Calculated properties

| Formula | System | Functional | Remark | Result |
|---|---|---|---|---|
| reactant complex of the gas-phase ligand exchange Ni(CH2CHCH2)Cp + AlCl3 → NiCpCl + Al(CH2CHCH2)Cl2 | spin singlet | ωB97X-D3(BJ) | spin-contaminated | length of the Ni–C bond that is cleaved in the reaction 1.98 Å; MBO of the Ni–C bond that breaks in the reaction 2.03; length of the Al–Cl bond that is cleaved in the reaction 2.12 Å; MBO of the Al–Cl bond that breaks in the reaction 1.10; Ni-Cl bond distance (bond that forms during the reaction) 3.54 Å; Ni-Cl Mayer bond order (bond formed by the reaction) 0.03 |
| the transition state of the gas-phase ligand exchange Ni(CH2CHCH2)Cp + SiH2Cl2 → NiCpCl + SiH2ClCH2CHCH2 | triplet path | ωB97X-D3(BJ) | - | d(Ni–C) of the breaking bond 2.05 Å; Mayer bond order for the Ni-C bond being cleaved 0.89; d(Si–Cl) of the breaking bond 2.07 Å; Mayer bond order for the Si-Cl bond being cleaved 1.07; length of the forming Ni–Cl bond 2.96 Å; Mayer bond order (MBO) of the Ni–Cl bond being formed 0.11 |
| reactant complex of the gas-phase ligand exchange Ni(CH2CHCH2)Cp + AlCl3 → Ni(CH2CHCH2)Cl + AlCpCl2 | spin singlet | ωB97X-D3(BJ) | spin-contaminated | length of the Ni–C bond that is cleaved in the reaction 2.06 Å; MBO of the Ni–C bond that breaks in the reaction 2.08; length of the Al–Cl bond that is cleaved in the reaction 2.25 Å; MBO of the Al–Cl bond that breaks in the reaction 0.69; Ni-Cl bond distance (bond that forms during the reaction) 2.25 Å; Ni-Cl Mayer bond order (bond formed by the reaction) 0.59 |
| gaseous Ni(CO)⁻ | doublet, anion of: carbonylnickel | ωB97X-D3(BJ) | - | interatomic distance d(Ni-C) 1.674 Å |
| intermediate of the gas-phase ligand exchange Ni(CH2CHCH2)Cp + AlCl3 → Ni(CH2CHCH2)Cl + AlCpCl2 | singlet spin state, old bonds retained alongside the new | ωB97X-D3(BJ) | spin-contaminated | length of the Ni–C bond that is cleaved in the reaction 2.23 Å; MBO of the Ni–C bond that breaks in the reaction 0.78; length of the Al–Cl bond that is cleaved in the reaction 2.21 Å; MBO of the Al–Cl bond that breaks in the reaction 0.76; Ni-Cl bond distance (bond that forms during the reaction) 2.25 Å; Ni-Cl Mayer bond order (bond formed by the reaction) 0.54 |
| transition state of the gas-phase ligand exchange Ni(CH2CHCH2)Cp + SiH2Cl2 → NiHCp + SiHCl2CH2CHCH2 | on the triplet surface | ωB97X-D3(BJ) | - | d(Ni–C) of the breaking bond 2.13 Å; Mayer bond order for the Ni-C bond being cleaved 1.03; d(Si–H) of the breaking bond 1.69 Å; Mayer bond order for the Si-H bond being cleaved 0.48; length of the forming Ni–H bond 1.62 Å; Mayer bond order (MBO) of the Ni–H bond being formed 0.47 |
| gaseous Ni(CO)3(thf)⁺ | doublet, cation of: tricarbonyl(tetrahydrofuran)nickel | ωB97X-D3(BJ) | - | r(Ni-C) (center to ligand) 1.962 Å; r(Ni-O) (center to ligand) 1.999 Å; minimum C-Ni-C angle 100 deg; widest C–Ni–C angle 121 deg; smallest C–Ni–O valence angle 100 deg; maximum C-Ni-O angle 137 deg |
| intermediate of the gas-phase ligand exchange Ni(CH2CHCH2)Cp + AlH3 → NiHCp + AlH2(CH2CHCH2) | singlet spin state, old bonds retained alongside the new | ωB97X-D3(BJ) | - | length of the Ni–C bond that is cleaved in the reaction 2.03 Å; MBO of the Ni–C bond that breaks in the reaction 1.12; length of the Al–H bond that is cleaved in the reaction 1.82 Å; MBO of the Al–H bond that breaks in the reaction 0.36; Ni-H bond distance (bond that forms during the reaction) 1.50 Å; Ni-H Mayer bond order (bond formed by the reaction) 0.63 |
| vapor-phase ligand metathesis of Ni(CH2CHCH2)2 with AlH3 giving NiH(CH2CHCH2) and AlH2(CH2CHCH2) | - | ωB97X-D3(BJ) | - | length of the reacting Ni–C bond in the first reactant 1.97 Å; BO_Mayer(Ni–C) of the reacting bond in reactant 1 1.75; Hirshfeld charge q_Ni in reactant 1 0.10 e; length of the reacting Al–H bond in the second reactant 1.59 Å; BO_Mayer(Al–H) of the reacting bond in reactant 2 0.95; Al Hirshfeld charge (reactant 2) 0.49 e |
| product complex in the Ni(CH2CHCH2)(SiH3) + CH3CHCH2 silylation channel of the gas-phase Ni(CH2CHCH2)2 + SiH4 reaction | spin singlet | ωB97X-D3(BJ) | - | length of the Ni–C bond that is cleaved in the reaction 2.00 Å; MBO of the Ni–C bond that breaks in the reaction 1.22; length of the H–Si bond that is cleaved in the reaction 4.25 Å; MBO of the H–Si bond that breaks in the reaction 0.00; Ni-Si bond distance (bond that forms during the reaction) 2.24 Å; Ni-Si Mayer bond order (bond formed by the reaction) 0.72 |
| gaseous Ni(CO)3(PF3)⁺ | doublet, cation of: tricarbonyl(trifluorophosphine)nickel | ωB97X-D3(BJ) | - | r(Ni-C) (center to ligand) 1.965 Å; interatomic distance d(Ni-P) 2.265 Å; C–Ni–C valence angle 118 deg; angle C-Ni-P 99 deg |
| transition state of the gas-phase ligand exchange NiCp2 + AlH3 → NiHCp + AlH2Cp | triplet channel, reaction step 1 of 2 | ωB97X-D3(BJ) | - | length of the Ni–C bond that is cleaved in the reaction 2.12 Å; MBO of the Ni–C bond that breaks in the reaction 1.33; length of the Al–H bond that is cleaved in the reaction 1.60 Å; MBO of the Al–H bond that breaks in the reaction 0.87; Ni-H bond distance (bond that forms during the reaction) 2.53 Å; Ni-H Mayer bond order (bond formed by the reaction) 0.08 |